Calculated properties

At the RPBE level, Σ5 (310)[001] symmetric tilt grain boundary of Cu3Au-type Al3Sc with substitutional Co on Al sites (GB solute coverage = 0.95 atoms nm⁻²) (remark: not checked against measurements) shows a segregation energy from the same sort of site in bulk Al3Sc (negative if bound) (most stable site) of -1.28 eV.